Calculated properties

amorphous multicomponent oxide with In, Ga and Zn cations in a mole ratio of 1:4:1, O atom (bonded to 1 In, 1 Ga and 1 Zn; 3.00 Å from the defect) at an O vacancy (charge 0; the missing O was bonded to 1 In and 2 Ga; nearest metals Ga at 1.3 Å, In at 1.9 Å, Ga at 2.0 Å, Zn at 3.3 Å and Ga at 3.4 Å) by LAK on r2SCAN geometries (remark: such values missed their lab check; a learned potential made the glass) → ¹⁷O quadrupolar coupling constant C_Q 4.98 MHz
amorphous multicomponent oxide with In, Ga and Zn cations in a mole ratio of 1:1:4, O atom (bonded to 1 Ga and 2 Zn; 2.86 Å from the defect) at an O vacancy holding two H (charge 0; as two H on metals; the missing O was bonded to 1 In, 1 Ga and 2 Zn; nearest metals Ga at 1.8 Å, Zn at 2.1 Å, In at 2.4 Å, Zn at 2.6 Å and Ga at 3.3 Å) by LAK on r2SCAN geometries (remark: such values missed their lab check; a learned potential made the glass) → ¹⁷O quadrupolar coupling constant C_Q 5.32 MHz
hydroxylated monoclinic ZrO2(-111) surface (4.5 bridging OH/nm²), C atom (bonded to 2 H, C and P) of intact adsorbed BuPO3H2, coverage 0.75 per nm² by HSE06 ΔSCF on r2SCAN+rVV10 geometries (remark: its lab check passed, but had no case like this; at best metastable, as a reacted form is lower) → C 1s binding energy (referenced to the vacuum level of the adsorbate-free surface, calibrated to one measured line) 290.09 eV
β-Si3N4(0001) with 6.0 × 10¹⁴ NH2/cm² and 6.0 × 10¹⁴ NH/cm², etch step (*N)SiF3 + HCl(g) + NH3(g) → *NH + NH3(g) + SiClF3(g) (HCl breaking the last Si-N back bond, with NH3 as the proton's relay; once the site has reacted with 2 HF), 1.50 nm² cell by rev-vdW-DF2//r2SCAN+rVV10 (remark: not checked against measurements) → ΔE (separated reactants → separated products) -0.18 eV, reaction energy before product desorption (relative to isolated reactants) -1.44 eV, total desorption energy of the two gaseous products 1.26 eV
5-atom aluminum nucleus on the surface of monolayer MoSe2, lowest form found, unreacted with the surface by PBEsol (remark: the same calculation in r2SCAN+rVV10 missed its lab check) → cluster binding energy per atom vs. separated adatoms on the surface (positive = bound) 0.78 eV, energy to remove one atom from the cluster as an isolated adatom 1.08 eV, formation energy per atom with respect to bulk metal 1.48 eV, E_b/n relative to isolated gas-phase atoms (positive = bound) 2.33 eV, fragmentation energy into adsorbed clusters of 3 and 2 atoms 2.20 eV
aqueous cleavage of the Ge-Si bond of Ge(OH)-Si at a corner of a ten-atom cage cut from silicon and capped with H, as on a (111) face, with Si elsewhere (a cluster model of SiGe) by OH⁻, 3 further explicit waters, etchant at 1 mol/L, associative path by LC-ωPBE-D3(BJ)/SMD//B3LYP-D4 (remark: this method missed its lab check; no saddle was found, so a constrained structure stands in for it) → Gibbs free energy change ΔG on going from the separated reactants to the second TS (Ge–Si scission) at 25 °C 95.9 kJ/mol
adlayer of MoCp on Si-terminated Mo5Si3(110), 1.68 nm² cell by rev-vdW-DF2 (remark: not checked against measurements) → mean formation energy per adsorbate at 0.6 per nm², against Mo(s), CH4(g) and H2(g) 4.18 eV, mean formation energy per adsorbate at 1.2 per nm², against Mo(s), CH4(g) and H2(g) 4.18 eV, mean formation energy per adsorbate at 1.8 per nm², against Mo(s), CH4(g) and H2(g) 4.24 eV, mean formation energy per adsorbate at 2.4 per nm², against Mo(s), CH4(g) and H2(g) 4.26 eV, mean formation energy per adsorbate at 3.0 per nm², against Mo(s), CH4(g) and H2(g) 4.41 eV, mean formation energy per adsorbate at 3.6 per nm², against Mo(s), CH4(g) and H2(g) 4.75 eV
N_O near the a-HfO2/a-In3GaZn2O8 interface, 2.6 Å into the amorphous In3GaZn2O8 from interface 1, at a site bonded to 3 In + 1 Zn by TASK (remark: one site in one model; the glass itself may hold the carrier; includes a wider rearrangement of the stack; not converged with the cell's size; its depth differs with its charge; the same calculation in HSE06 missed its lab check) → (+5/+4) charge transition level above the VBM of amorphous In3GaZn2O8 0.75 eV, (+4/-1) charge transition level above the VBM of amorphous In3GaZn2O8 0.78 eV